Computed values

[transition-state theory on r2SCAN+rVV10] bare Ru(0001), reaction HfCl4 → HfCl3* + Cl* at a full inhibitor layer of (dimethylamino)trimethylsilane (bound by SiMe3(NMe2) → SiC5H14N* + ½ H2; 1.9 per nm²), less one molecule per cell,, 1.57 nm² cell, gas at 10 Pa (remark: not checked against measurements; the product can fall back, so it assumes a further step that takes 1 s; with estimated vibrations): log10 of the net rate per site in s⁻¹ at 150 °C, ignoring competing reactions = -2.8, log10 of the net rate per site in s⁻¹ at 250 °C, ignoring competing reactions = -2.1, log10 of the net rate per site in s⁻¹ at 350 °C, ignoring competing reactions = -1.7
[transition-state theory on rev-vdW-DF2//r2SCAN+rVV10] non-crystalline Al2O3 with 7.2 surface OH groups per square nanometer, reaction O-H* + Mo(PhEt)2 → O-Mo(PhEt)(PhEt·H)* (Mo(PhEt)2 = bis(ethylbenzene)molybdenum) at a full inhibitor layer of ethanol (bound by EtOH + OH* → C2H5O* + H2O; 5.4 per nm²), less one molecule per cell,, surface cell area 1.11 nm², p = 10 Pa (remark: not checked against measurements; a spectator ligand has slipped on or left its metal; an unconfirmed saddle; crowded by its periodic images; one patch of a glass that a learned potential made; the product can fall back, so it assumes a further step that takes 1 s; the slab has a lower form; with estimated vibrations): log10 of the net rate per site in s⁻¹ at 150 °C, ignoring competing reactions = -37.2, log10 of the net rate per site in s⁻¹ at 250 °C, ignoring competing reactions = -33.2, log10 of the net rate per site in s⁻¹ at 350 °C, ignoring competing reactions = -30.5
[transition-state theory on HSE06-D3(BJ)//r2SCAN+rVV10] amorphous SiO2 with 4.1 OH per nm², carrying the product of O-H* + Ru(C6H6)(chd) → O-Ru(C6H6)(chd·H)*, reaction Ru(C6H6)(chd·H)* + H2 → RuH(C6H6)(chd·H)* + H* (with that H on an atom that held the fragment, and then RuC12H16 leaves to the gas), 1.45 nm² cell, gas at 10 Pa (remark: not checked against measurements; a lower path may exist; an upper limit; one patch of a glass that a learned potential made; the precursor's own reaction is doubtful; the reference surface relaxed to a lower form; the slab has a lower form; with estimated vibrations): log10 of the net rate per site in s⁻¹ at 150 °C, ignoring competing reactions = -4.8, log10 of the net rate per site in s⁻¹ at 250 °C, ignoring competing reactions = -2.7, log10 of the net rate per site in s⁻¹ at 350 °C, ignoring competing reactions = -1.6, log10 of the net rate per site in s⁻¹ at 450 °C, ignoring competing reactions = -0.9
[transition-state theory on optB88-vdW//r2SCAN+rVV10] clean W(110) surface, reaction ZrCp(NMe2)3 → C11H22N3Zr* + H* (by C-H scission; ZrCp(NMe2)3 = (cyclopentadienyl)tris(dimethylamido)zirconium) at a full inhibitor layer of aniline (bound by aniline → C6H6N* + ½ H2; 2.0 per nm²), less one molecule per cell,, surface cell area 1.48 nm², p = 10 Pa (remark: not checked against measurements; assumes that the H is carried off; with estimated vibrations): log10 of the net rate per site in s⁻¹ at 150 °C, ignoring competing reactions = 4.2, log10 of the net rate per site in s⁻¹ at 250 °C, ignoring competing reactions = 3.5, log10 of the net rate per site in s⁻¹ at 350 °C, ignoring competing reactions = 2.0
[transition-state theory on optB88-vdW//r2SCAN+rVV10] pristine (100) surface of TiN, reaction Ru(EtCp)(dmpd) → Ru(EtCp)* + dmpd* (Ru(EtCp)(dmpd) = (2,4-dimethylpentadienyl)(ethylcyclopentadienyl)ruthenium) at a full inhibitor layer of aniline (bound by aniline → C6H6N* + ½ H2; 4.5 per nm²), less one molecule per cell,, surface cell area 1.78 nm², p = 10 Pa (remark: not checked against measurements; a structure isn't fully relaxed; from a constrained structure, not a true saddle; its electronic state is in doubt; the final products' energy is unknown; the inhibitors move aside, over an unknown barrier; with estimated vibrations): log10 of the net rate per site in s⁻¹ at 150 °C, ignoring competing reactions = -40.8, log10 of the net rate per site in s⁻¹ at 250 °C, ignoring competing reactions = -33.3, log10 of the net rate per site in s⁻¹ at 350 °C, ignoring competing reactions = -28.2
[transition-state theory on r2SCAN+rVV10] a-Si3N4 slab terminated by NH2 (4.3 nm⁻²) and NH (4.3 nm⁻²), reaction N-H* + MoO2(acac)2 → N-MoO2(acac)* + Hacac (MoO2(acac)2 = bis(acetylacetonato)dioxomolybdenum) at a full inhibitor layer of acetylacetone (enol) (bound by Hacac + NH2* → C5H7O2* + NH3; 3.4 per nm²), less one molecule per cell,, surface cell area 1.16 nm², p = 10 Pa (remark: not checked against measurements; crowded by its periodic images; its edge-sharing tetrahedra may be unusually reactive; one patch of a glass that a learned potential made; the slab has a lower form; with estimated vibrations): log10 of the net rate per site in s⁻¹ at 150 °C, ignoring competing reactions = -15.5, log10 of the net rate per site in s⁻¹ at 250 °C, ignoring competing reactions = -13.2, log10 of the net rate per site in s⁻¹ at 350 °C, ignoring competing reactions = -11.5